{"compound": "Ta(NtBu)(NEt2)3 adsorbed on bare GaN(10-10)", "system": "coverage 0.55 per nm², intact", "method": "r2SCAN+rVV10", "remark": "partly dissociated, with a bond stretched by over 18%", "length of the shortest adsorbate-to-surface Ta-N bond [Å]": 2.16, "length of the shortest adsorbate-to-surface N-Ga bond [Å]": 1.98, "largest change in Ta–N bond distance upon adsorption [Å]": 0.419, "largest change in C–N bond distance upon adsorption [Å]": 0.043, "largest change in C–H bond distance upon adsorption [Å]": -0.012}